Computed values

[r2SCAN meta-GGA] orthorhombic LaZn₅ (space group Cmmm): mean Bader basin volume (La) = 23.0 Å³, mean Bader basin volume (Zn) = 18.2 Å³
[r2SCAN meta-GGA] tetragonal ordered LaPt₂Sn₁.₅Ge₀.₅ (space group P4̄m2): mean Bader basin volume (La) = 22.6 Å³, mean Bader basin volume (Pt) = 24.9 Å³, mean Bader basin volume (Sn) = 19.3 Å³, mean Bader basin volume (Ge) = 17.5 Å³
[r2SCAN+U] tetragonal CoMnO₆Sr₂ (space group I4/mmm): mean Bader basin volume (Sr) = 15.1 Å³, mean Bader basin volume (Co) = 7.0 Å³, mean Bader basin volume (Mn) = 6.6 Å³, mean Bader basin volume (O) = 11.7 Å³
[r2SCAN meta-GGA] rhombohedral Ag₃Cr₈Se₁₆Zn (space group R3m): mean Bader basin volume (Ag) = 22.3 Å³, mean Bader basin volume (Zn) = 15.3 Å³, mean Bader basin volume (Cr) = 10.8 Å³, mean Bader basin volume (Se) = 27.1 Å³